Simulation summary

Within B2GP-PLYP-D3(BJ)//ωB97X-D3(BJ), vapor-phase ReO(NH2) splitting into neutral ReO and NH2 fragments (remark: not checked against measurements; a ground state's spin is unsure; lacks the spin-orbit correction) is found to have a bond dissociation energy at 0 K of 4.28 eV. the gas-phase reaction Sc(MeCp)3 + H2O → Sc(MeCp)2(OH) + MeCpH was studied in ωB97M-V//PBE0-D3(BJ) (remark: not checked against measurements; the reactants first form a complex; the barrier from the reactants' complex may be much higher), where its activation enthalpy at 298 K (one step, from separated reactants) equals -16.7 kJ/mol, its Gibbs energy of activation at 298 K and 1 bar (one step, from separated reactants) equals 27 kJ/mol, its Gibbs energy of activation at 500 K and 1 bar (one step, from separated reactants) equals 58 kJ/mol and its Gibbs energy of activation at 700 K and 1 bar (one step, from separated reactants) equals 89 kJ/mol. Within HSE06, Au at an interstitial site in cubic O3Y2 (remark: a lower state may be missing; spin-orbit coupling matters here, and is left out; the carriers may be the host's own; less sure for a partly filled d or f shell; the host's gap may be too narrow; the guest may have taken a host atom's site; this method missed its lab check) is found to have a transition level above valence band (+1/-1) of 3.54 eV and a transition level below conduction band (+1/-1) of 2.12 eV. An In atom (neighbours O at 2.11, 2.19, 2.19, 2.26, 2.29 and 2.35 Å; nearest metal Ga at 3.12 Å; 4.2 Å from the defect) at an O vacancy holding one H (charge 0; as H on metal; the missing O was bonded to 1 In and 2 Ga; nearest metals In at 1.7 Å, Ga at 1.8 Å, In at 2.7 Å, Ga at 2.8 Å and Ga at 3.3 Å) in In-Ga-Zn oxide (amorphous, 1:2:1 metal atomic ratio) was studied in LAK on r2SCAN geometries (remark: a learned potential made the glass; it may ionize in a larger cell; this form is never the stable one in HSE06), where its net s spin on the atom (in its PAW sphere) equals 0.005 electrons, its net p spin on the atom (in its PAW sphere) equals 0.002 electrons and its net d spin on the atom (in its PAW sphere) equals 0.000 electrons. the gas-phase reaction SiCl3(CH2CH2CH3) + cyclo[OSiH2OSiH2OSiH2] → SiCl2(CH2CH2CH3)(OSiH2OSiH2OSiH2Cl) (second reactant: a molecular model of a siloxane ring of three Si; surface modeled: silica) was studied in ωB97X-D3(BJ), where its Hirshfeld charge on the Si at the reaction site in the product equals 0.43 e. Within r2SCAN, wurtzite AlN with Si on 8.33% of the cation sites and C on 8.33% of the anion sites (stress-free, one quasi-random Al44Si4C4N44 cell) (remark: the same calculation in r2SCAN+rVV10 missed its lab check) is found to have an optical permittivity perpendicular to c of 4.37 and an optical permittivity along c of 4.57. An O atom (bonded to 3 Ga and 1 Zn at 1.84 to 2.34 Å) in In-Ga-Zn oxide (amorphous, 1:3:6 metal atomic ratio) (sample 1, generated by quenching, no defect introduced) was studied in HSE06 on r2SCAN geometries (remark: such values missed their lab check; a learned potential made the glass; the sign means little, as η is near 1), where its quadrupole coupling C_Q of ¹⁷O equals 2.43 MHz. The reaction O-H* + MoO2Cl2 → O-MoO2Cl* + HCl at a full inhibitor layer of butylphosphonic acid (bound by BuPO3H2 + OH* → PC4H10O3* + H2O; 3.4 per nm²) on a-SiO2 with a surface OH coverage of 4.1 per nm² (1.45 nm² of surface per supercell) was studied in optB88-vdW//r2SCAN+rVV10 (remark: not checked against measurements; an unconfirmed saddle; one patch of a glass that a learned potential made; the slab has a lower form), where its transition-state energy (relative to the separated reactants) equals 1.17 eV and its activation barrier (from the adsorbed state) equals 2.06 eV. Within HISS, an N vacancy near the interface of Si3N4 on the polar faces of GaN (interface 1 between GaN (Ga face, (0001)) and amorphous Si3N4, 1.2 Å into the Si3N4, mixed site with 1 Ga and 2 Si neighbours) (remark: one site in one model; the same calculation in HSE06 missed its lab check) is found to have an effective correlation energy U (charge +2) of -0.68 eV, an effective correlation energy U (charge +1) of 2.23 eV and an effective correlation energy U (charge 0) of 0.20 eV. gaseous ReOF5 (name: pentafluorooxorhenium) was studied in ωB97X-D3(BJ), where its Hirshfeld charge on the Re atom equals 0.98 e, its Hirshfeld charge on the O atom equals -0.17 e, its least positive Hirshfeld charge on one F atom equals -0.23 e and its most positive Hirshfeld charge on one F atom equals -0.14 e. thermal ALD of NiSi2 on Si-terminated NiSi2(111) from NiCp(NO), then SiH4, then H2 (doses: 10 Pa for 2 s then 100 Pa for 10 s then 100 Pa for 10 s, with 5 s purges) was studied in a mean-field microkinetic model on r2SCAN+rVV10//rev-vdW-DF2 (worse than guessing on published processes) (remark: this model missed its lab check; growth from the precursor alone may be false; the model has no sink for the precursor's carbon, so any that stays limits growth; saturation is unsure, as dense layers rebuild the surface; no growth of NiSi2, with solid SiO2 favoured; that may be false, as this functional puts deposition too far uphill; not yet steady), where its net Ni growth per cycle (200 °C) equals 0.045 atoms/nm² and its net Si growth per cycle (200 °C) equals 0.094 atoms/nm². Within LAK on r2SCAN geometries, an O atom (bonded to 2 In and 2 Zn; 3.34 Å from the defect) at an O vacancy (charge 0; the missing O was bonded to 2 In and 2 Zn; nearest metals Zn at 1.6 Å, In at 1.9 Å, In at 2.2 Å, Zn at 2.4 Å and In at 3.5 Å) in amorphous In-Ga-Zn oxide (In:Ga:Zn = 2:1:1) (remark: such values missed their lab check; a learned potential made the glass) is found to have a quadrupole coupling C_Q of ¹⁷O of 1.40 MHz. the aqueous cleavage of the Si-O bond of Si(OSiH3)2(SiH3)-OSiH3 (a cluster model of silicon's native oxide) by HF with H3O⁺ (with 3 extra water molecules treated explicitly, 1 mol L⁻¹ preassembled etchant, via an associative pathway) was studied in LC-ωPBE-D3(BJ)/SMD//B3LYP-D4 (remark: this method missed its lab check), where its Gibbs energy of the reactant complex relative to the separated reactants (25 °C) equals 39.1 kJ/mol, its Gibbs energy of the first transition state relative to the separated reactants (Si-F forms and 3 H transfers, 25 °C) equals 64.9 kJ/mol, its Gibbs energy of the first intermediate relative to the separated reactants (adduct, 25 °C) equals 50.2 kJ/mol, its Gibbs energy of the second intermediate relative to the separated reactants (adduct, 25 °C) equals 49.5 kJ/mol, its Gibbs energy of the second transition state relative to the separated reactants (Si-O breaks, 25 °C) equals 61.0 kJ/mol and its Gibbs energy of the product complex relative to the separated reactants (25 °C) equals 25.0 kJ/mol. Si2W (I4/mmm) (C11b-type, [101] tensile loading, transverse and shear stresses relaxed) was studied in r2SCAN (remark: not checked against measurements; in r2SCAN an instability sets in before the peak), where its engineering tensile strain at the peak stress equals 15 %. Within r2SCAN-D4//ωB97X-D3(BJ), gaseous CF3CHF (name: 1,2,2,2-tetrafluoroethyl radical) (remark: not checked against measurements) is found to have a vertical ionization energy of 10.37 eV, a vertical electron affinity of 0.41 eV and an anion vertical detachment energy of 2.09 eV. polar o-Hf0.5Zr0.5O2 with 6.25% of the cations replaced by Sr and 3.12% of the O sites left vacant as compensation (single-domain (001) epitaxial film at -2% in-plane biaxial strain, single Hf15Zr15Sr2O62 SQS, 1 ∥ long axis, 3 ∥ polarization defined relative to the fluorite phase) was studied in r2SCAN (remark: not checked against measurements; functionals disagree widely), where its piezoelectric constant d33,f of a clamped film (along its normal) equals -2.15 pm/V.